| compound | case | theory | remark | result |
|---|---|---|---|---|
| bare, unpassivated (001) surface of the C54 polymorph of TiSi2 | C atom (in CF; bonded to F, and to 2 Si and 2 Ti of the surface) of reacted CF2 (split into CF (on Si and Ti) and F (on Ti)), coverage 0.64 × 10¹⁴ cm⁻² | PBEsol ΔSCF on r²SCAN+rVV10 geometries | its lab check passed, but had no case like this; the thin slab distorts; the surface is metastable, as it has a lower form; other products may be lower | C 1s BE (vs. EF, one-point calibration to experiment) 284.94 eV |
| a-Si2N2O carrying 1.7 NH2, 3.4 OH and 3.4 NH groups per square nanometre | C atom (in C2HF3O2; bonded to 2 O and C, and to N of the surface) of reacted CF3COOH (inserted into a surface Si-N bond), coverage 0.85 × 10¹⁴ cm⁻² | r²SCAN ΔSCF on r²SCAN+rVV10 geometries | its lab check passed, but had no case like this; one small patch, and a learned potential made the glass; the surface is metastable, as it has a lower form; other products may be lower | C 1s core-level binding energy (CLBE, from the surface's pre-adsorption vacuum level, aligned to one measured peak) 294.78 eV |
| hydroxylated monoclinic ZrO2(001), with 7.5 bridging OH per nm² | C atom (in C4H13HfN2O; bonded to 3 H and N; one of 4 alike) of the adsorbed product of the step O-Hf(NMe2)3* + H2O → O-Hf(NMe2)2(OH)* + HNMe2 (earlier: Hf(NMe2)4 binds at O-H and loses NMe2 as HNMe2), coverage 0.93 per nm² | r²SCAN ΔSCF on r²SCAN+rVV10 geometries | its lab check passed, but had no case like this; the product may have lower forms | C 1s core-level binding energy (CLBE, from the surface's pre-adsorption vacuum level, aligned to one measured peak) 290.45 eV |
| OH-covered 4H-SiC (0001) face (one OH per topmost silicon atom) | C atom (bonded to 3 H and N; one of 8 alike) of intact adsorbed Zr(NMe2)4, coverage 1.02 × 10¹⁴ cm⁻² | HSE06 ΔSCF on r²SCAN+rVV10 geometries | its lab check passed, but had no case like this; an idealized termination; at best metastable, as a reacted form is lower | C 1s core-level binding energy (CLBE, from the surface's pre-adsorption vacuum level, aligned to one measured peak) 290.31 eV; ΔEB(C 1s) relative to the substrate line 2.46 eV |
| AlN (0001) face with adsorbed fluorine (F/top-layer Al atomic ratio = 0.75) | C atom (bonded to 3 H and N; C-N 1.50 Å) of intact adsorbed HNMe2, coverage 1.00 × 10¹⁴ cm⁻² | HSE06 ΔSCF on r²SCAN+rVV10 geometries | its lab check passed, but had no case like this; the slab has an unscreened polarization field; the slab's own field lowers the top's lines by roughly 0.55 eV against the substrate's; a bond of the surface opens | C 1s core-level binding energy (CLBE, from the surface's pre-adsorption vacuum level, aligned to one measured peak) 291.09 eV |
| RuAl(110) (clean surface) | C atom (bonded to O and Co, and to 2 Ru and Al of the surface; one of 2 alike) of intact adsorbed dicobalt hexacarbonyl tert-butylacetylene, coverage 1.00 × 10¹⁴ cm⁻² | PBEsol ΔSCF on r²SCAN+rVV10 geometries | its lab check passed, but had no case like this; partly dissociated, with a bond stretched by over 18%; at best metastable, as a reacted form is lower | C 1s BE (vs. EF, one-point calibration to experiment) 285.55 eV |
| silanol-terminated SiO2 (α-cristobalite, (101) face) with 4.9 single ≡Si–OH sites per nm² | C atom (in C10H26MoN3O; bonded to 3 H and C; one of 6 alike) of the adsorbed product of the step O-Mo(NtBu)2(NMe2)* + H2O → O-Mo(NtBu)(NHtBu)(NMe2)(OH)* (earlier: Mo(NtBu)2(NMe2)2 binds at O-H and loses NMe2 as HNMe2), coverage 0.61 × 10¹⁴ cm⁻² | HSE06 ΔSCF on r²SCAN+rVV10 geometries | its lab check passed, but had no case like this; the product may have lower forms | C 1s core-level binding energy (CLBE, from the surface's pre-adsorption vacuum level, aligned to one measured peak) 290.52 eV |
| adsorbate-free W(110) | C atom (in CO; bonded to O, and to W of the surface) of the adsorbed product of the step W(CO)5* → W(CO)4* + CO* (earlier: W(CO)6 dissociates at its bond to CO), coverage 0.88 × 10¹⁴ cm⁻² | r²SCAN ΔSCF on r²SCAN+rVV10 geometries | its lab check passed, but had no case like this; the product may have lower forms | C 1s BE (vs. EF, one-point calibration to experiment) 285.29 eV |
| GaN(10-10) (clean surface) | C atom (bonded to 3 F and C; one of 2 alike) of intact adsorbed hexafluoroacetylacetone (enol), coverage 1.01 × 10¹⁴ cm⁻² | HSE06 ΔSCF on r²SCAN+rVV10 geometries | its lab check passed, but had no case like this; at best metastable, as a reacted form is lower; less sure, as electrons probably drifted into a level that the hole pulls down | C 1s core-level binding energy (CLBE, from the surface's pre-adsorption vacuum level, aligned to one measured peak) 297.20 eV |
| InAs(110) (clean surface) | C atom (in CH3; bonded to 3 H, and to In of the surface) of the adsorbed product of the step InMe3 → InMe2* + Me*, coverage 0.64 × 10¹⁴ cm⁻² | HSE06 ΔSCF on r²SCAN+rVV10 geometries | its lab check passed, but had no case like this; the product may have lower forms | C 1s core-level binding energy (CLBE, from the surface's pre-adsorption vacuum level, aligned to one measured peak) 287.76 eV |
| bare (0001) face of beta-Si3N4 | C atom (in C3H7O; bonded to 3 H and C; C-C 1.51 Å) of reacted iPrOH (split into C3H7O (on Si) and H (on N)), coverage 0.67 × 10¹⁴ cm⁻² | PBEsol ΔSCF on r²SCAN+rVV10 geometries | its lab check passed, but had no case like this; the surface is metastable, as it has a lower form; other products may be lower | C 1s core-level binding energy (CLBE, from the surface's pre-adsorption vacuum level, aligned to one measured peak) 289.49 eV |
| pristine monoclinic HfO2(001) | C atom (bonded to H, 2 C and Ru; one of 8 alike) of intact adsorbed RuCp2, coverage 0.95 × 10¹⁴ cm⁻² | r²SCAN ΔSCF on r²SCAN+rVV10 geometries | its lab check passed, but had no case like this; the surface is metastable, as it has a lower form; a bond of the surface opens | C 1s core-level binding energy (CLBE, from the surface's pre-adsorption vacuum level, aligned to one measured peak) 290.67 eV |
| adsorbate-free Ir(111) | C atom (bonded to H, 2 C and Ir; one of 5 alike) of intact adsorbed (1,5-cyclooctadiene)(ethylcyclopentadienyl)iridium, coverage 0.63 × 10¹⁴ cm⁻² | RPBE ΔSCF on r²SCAN+rVV10 geometries | its lab check passed, but had no case like this; partly dissociated, with a bond stretched by over 18% | C 1s BE (vs. EF, one-point calibration to experiment) 283.53 eV |
| bare β-Ga2O3(010) | C atom (bonded to 3 H and Si; one of 3 alike) of intact adsorbed SiMe3(NMe2), coverage 0.73 per nm² | PBEsol ΔSCF on r²SCAN+rVV10 geometries | its lab check passed, but had no case like this; the surface is metastable, as it has a lower form | C 1s core-level binding energy (CLBE, from the surface's pre-adsorption vacuum level, aligned to one measured peak) 290.10 eV |
| adsorbate-free Cu(111) | C atom (bonded to 2 H, N and C) of intact adsorbed (3-aminopropyl)triethoxysilane, coverage 0.67 × 10¹⁴ cm⁻² | RPBE ΔSCF on r²SCAN+rVV10 geometries | its lab check passed, but had no case like this | C 1s BE (vs. EF, one-point calibration to experiment) 285.82 eV |
| adsorbate-free wurtzite-type ZnO(10-10) | C atom (in C4H10AlO; bonded to H, O and 2 C) of the adsorbed product of the step AlMe2(OiPr) → AlMe(OiPr)* + Me*, coverage 0.75 × 10¹⁴ cm⁻² | PBEsol ΔSCF on r²SCAN+rVV10 geometries | its lab check passed, but had no case like this; the product may have lower forms | C 1s core-level binding energy (CLBE, from the surface's pre-adsorption vacuum level, aligned to one measured peak) 291.62 eV |
| α-Al2O3 with a hydroxylated (1-102) facet carrying terminal OH at 4.1 nm⁻² and bridged OH at 4.1 nm⁻² | C atom (in C2H6Al; bonded to 3 H and Al) of reacted AlMe3 (split into C2H6Al (on Al and O) and CH3 (on Al)), coverage 0.82 × 10¹⁴ cm⁻² | PBEsol ΔSCF on r²SCAN+rVV10 geometries | its lab check passed, but had no case like this; other products may be lower | C 1s core-level binding energy (CLBE, from the surface's pre-adsorption vacuum level, aligned to one measured peak) 288.54 eV |
| surface-hydroxylated anatase TiO2(001) (4.7 OH_t/nm²) | C atom (in C7H20NSi, which has no bond to the surface; bonded to 3 H and C; 2.3 Å above the adsorbate-free surface's top heavy atom) of reacted SiMe3(NEt2) (turned into C7H20NSi (with H from the slab, with no bond to the surface)), coverage 0.78 × 10¹⁴ cm⁻² | PBEsol ΔSCF on r²SCAN+rVV10 geometries | its lab check passed, but had no case like this; the real surface's full reconstruction is left out; other products may be lower | C 1s core-level binding energy (CLBE, from the surface's pre-adsorption vacuum level, aligned to one measured peak) 290.71 eV |
| clean, distorted cubic TaN(100) surface | C atom (bonded to 2 H and 2 C) of intact adsorbed EtCOOH, coverage 0.65 × 10¹⁴ cm⁻² | PBEsol ΔSCF on r²SCAN+rVV10 geometries | its lab check passed, but had no case like this; the thin slab distorts; the surface is metastable, as it has a lower form; the slab is probably too thin, so it may be 0.4 eV off; at best metastable, as a reacted form is lower; the hole is probably overscreened in this small cell | C 1s BE (vs. EF, one-point calibration to experiment) 286.00 eV |
| TiN(100) (clean surface) | C atom (in C9H24N3Zr; bonded to 2 H, N and C; C-N 1.45 Å, C-C 1.53 Å; one of 2 alike) of the adsorbed product of the step Zr(NEtMe)4 → Zr(NEtMe)3* + NEtMe*, coverage 0.86 × 10¹⁴ cm⁻² | RPBE ΔSCF on r²SCAN+rVV10 geometries | its lab check passed, but had no case like this; the product may have lower forms; the hole is probably overscreened in this small cell | C 1s BE (vs. EF, one-point calibration to experiment) 286.52 eV |
| clean Ge(100)-p(2×2) surface with asymmetric dimers | C atom (bonded to O and 2 C, and to Ge of the surface) of intact adsorbed hexafluoroacetylacetone (enol), coverage 0.78 × 10¹⁴ cm⁻² | HSE06 ΔSCF on r²SCAN+rVV10 geometries | its lab check passed, but had no case like this | C 1s core-level binding energy (CLBE, from the surface's pre-adsorption vacuum level, aligned to one measured peak) 290.92 eV |
| adsorbate-free Pt(111) | C atom (in C3NiO3; bonded to O and Ni, and to Pt of the surface; one of 2 alike) of the adsorbed product of the step Ni(CO)4 → Ni(CO)3* + CO*, coverage 0.94 × 10¹⁴ cm⁻² | PBEsol ΔSCF on r²SCAN+rVV10 geometries | its lab check passed, but had no case like this; the program warned about the relaxation's electronic state; the product may have lower forms | C 1s BE (vs. EF, one-point calibration to experiment) 286.02 eV |
| a-InGaZnO4 (6.9 OH/nm²) | C atom (in C2H6AlO; bonded to 2 H, C and Al) of the adsorbed product of the step O-AlEt2* + H2O → O-AlEt(OH)* + C2H6 (earlier: AlEt3 monomer binds at O-H and loses Et as C2H6), coverage 0.86 × 10¹⁴ cm⁻² | PBEsol ΔSCF on r²SCAN+rVV10 geometries | its lab check passed, but had no case like this; one small patch, and a learned potential made the glass; the surface is metastable, as it has a lower form; the product may have lower forms | C 1s core-level binding energy (CLBE, from the surface's pre-adsorption vacuum level, aligned to one measured peak) 287.96 eV |
| Ru(0001), with a quarter layer of O in hcp hollows (2×2) | C atom (in C13H17HfO; bonded to 3 H and C; 3.1 Å above the adsorbate-free surface's top heavy atom) of reacted Hf(MeCp)2Me(OMe) (split into C13H17HfO (on O) and CH3 (on Ru)), coverage 0.57 per nm² | PBEsol ΔSCF on r²SCAN+rVV10 geometries | its lab check passed, but had no case like this; other products may be lower | C 1s BE (vs. EF, one-point calibration to experiment) 284.90 eV |